First-principles data

Task: estimate the r2SCAN+U+rVV10 result for SnFe2Cl8 in C2/m.
Answer: distance between the nearest iron and chlorine atoms 2.16 Å and distance between the nearest tin and chlorine atoms 2.79 Å

Task: estimate the r2SCAN result for Rh2YB2 in I4/mmm.
Answer: absorptive part ε2 of the interband dielectric function averaged from 800 to 2500 nm 17

Task: estimate the r2SCAN result for LaPd3In2 in Pnma.
Answer: lanthanum 5d occupation number per atom 2.1, lanthanum 5d band centre (filled states only, Fermi level at zero) -2.69 eV, lanthanum 4f occupation number per atom 0.2, lanthanum 4f band centre (filled states only, Fermi level at zero) -2.23 eV, palladium 4d occupation number per atom 9.3 and palladium 4d band centre (filled states only, Fermi level at zero) -3.10 eV

Task: estimate the r2SCAN+rVV10 result for AlNSBr3 in P21/c.
Answer: mean Bader atomic volume of aluminum 5.0 Å^3, mean Bader atomic volume of nitrogen 14.5 Å^3, mean Bader atomic volume of sulfur 19.6 Å^3 and mean Bader atomic volume of bromine 40.2 Å^3

Q: What does r2SCAN give for Cu6BaP4 in I4/mmm?
A: The visible light transmittance of a 10 nm film is 81 %, the hyperbolic bandwidth is 0.00 eV and the absorptive part ε2 of the interband dielectric function averaged from 800 to 2500 nm is 28.

Task: estimate the r2SCAN result for InGa7Sn2 in Cmmm.
Answer: ħω_p (intraband, unscreened) 6.94 eV, minimum Drude plasma frequency over polarization directions 6.67 eV, lowest volume plasmon energy Ep 13.14 eV, −ε′/ε″ (633 nm) 1.4, solar absorptance of an opaque sample 17 % and visible light transmittance of a 10 nm film 12 %

Q: What does r2SCAN give for Heusler InAu2Tb?
A: The absorption cross section per particle volume (C_abs/V) for a small sphere immersed in water, 400 to 700 nm is 29 μm²/μm³ and the absorption cross section per particle volume (C_abs/V) for a small sphere immersed in water, 700 to 1350 nm is 2.9 μm²/μm³.

Task: estimate the r2SCAN result for Al5Co2La in Immm.
Answer: ħω_p (intraband, unscreened) 4.13 eV, minimum Drude plasma frequency over polarization directions 3.19 eV, lowest volume plasmon energy Ep 14.94 eV, solar absorptance of an opaque sample 44 %, visible light transmittance of a 10 nm film 27 % and hyperbolic bandwidth 0.00 eV

Q: What does r2SCAN give for Al5Mg7Sr in Imm2?
A: The aluminum 3p occupation number per atom is 3.0 and the aluminum 3p band centre (filled states only, Fermi level at zero) is -3.05 eV.

Q: What does r2SCAN give for CuAs3O8 in C2/m?
A: The me* along b is 0.54 m_e, the effective electron mass at 13° to the a* axis is 0.80 m_e and the electron effective mass at 13° from the c axis is 1.1 m_e.

Task: estimate the r2SCAN result for Pd2TaTi3 in P4/mmm.
Answer: rigidity modulus 40.2 GPa, E 111 GPa, Poisson ratio (ν) 0.38, D_calc 9.12 g/cm³, bulk modulus B 160 GPa and universal elastic anisotropy index 3.7

Q: What does r2SCAN + spin-orbit coupling give for InPbTlBr6 in P-31c?
A: The spin splitting of the valence band is 0.00 meV, the valence-band spin-splitting coefficient α is 0.00 eV Å, the spin splitting of the conduction band is 0.00 meV and the conduction-band spin-splitting coefficient α is 0.00 eV Å.